Simulation summary

At the HSE06 ΔSCF on r2SCAN+rVV10 geometries level, a surface Al atom (bonded to 3 O, and to Cl of the adsorbate; 0.6 Å above the adsorbate-free surface's top heavy atom; one of 2 alike) beside reacted SiH2Cl2 (split into SiH2 (on O) and 2 × Cl (on Al)) on pristine α-Al₂O₃(0001) (at a coverage of 0.73/nm²) (remark: its lab check passed, but had no case like this; its calibration, in a metal, may not carry over; other products may be lower) shows an Al 2p3/2 core ionization energy (relative to the vacuum level of the surface with no adsorbate, calibrated using one experimental peak) of 78.39 eV.

According to RPBE ΔSCF on r2SCAN+rVV10 geometries, a surface Al atom (bonded to 6 Ni and 4 Al, and to O of the adsorbate; 0.1 Å above the adsorbate-free surface's top heavy atom; one of 2 alike) beside intact adsorbed O3 on clean NiAl(110) surface (at a coverage of 1.08/nm²) (remark: its lab check passed, but had no case like this; its calibration, in a metal, may not carry over; at best metastable, as a reacted form is lower) has an EB(Al 2p3/2) (EF = 0, calibrated to one experimental line) of 72.82 eV.

According to RPBE ΔSCF on r2SCAN+rVV10 geometries, a surface Al atom (bonded to 6 Ru and 2 Al, and to Hf of the adsorbate; 0.3 Å below the adsorbate-free surface's top heavy atom) beside intact adsorbed HfCl4 on clean RuAl(110) surface (at a coverage of 1.00/nm²) (remark: its lab check passed, but had no case like this; its calibration, in a metal, may not carry over; at best metastable, as a reacted form is lower) has an EB(Al 2p3/2) (EF = 0, calibrated to one experimental line) of 71.28 eV.

According to RPBE ΔSCF on r2SCAN+rVV10 geometries, a surface Al atom (bonded to 9 Al, and to Cl of the adsorbate; 0.3 Å above the adsorbate-free surface's top heavy atom) beside intact adsorbed AlMe2Cl on adsorbate-free Al (111) facet (at a coverage of 0.91/nm²) (remark: its lab check passed, but had no case like this) has an EB(Al 2p3/2) (EF = 0, calibrated to one experimental line) of 73.13 eV and an Al 2p3/2 CLS relative to the substrate component of 0.49 eV.